First-principles data

Mg₅Zn (10-10) surface [R32], film thickness 9.2 Å by DFT-PBEsol → density of states within about 0.2 eV of the Fermi level 0.447 states/eV per atom
Co2Cu2Al [I4/mmm] by EAM (force field) → volume 12.4 Å³ per atom
Zr₄In₂N (001) surface [I4₁/amd], film thickness 13.8 Å by r2SCAN+D3(BJ)-ATM+SOC → work function 3.89 eV
Ba₂Ca₂As₂O [I4/mmm], neutral Ca on the Ba site, 35-atom supercell by DSH → calculated widest gap near the Fermi level 1.498 eV, calculated gap between filled and empty levels 1.498 eV